Simulation summary

MoCr₄In [#216]
functional: PBEsol
formation energy: 0.14 eV/atom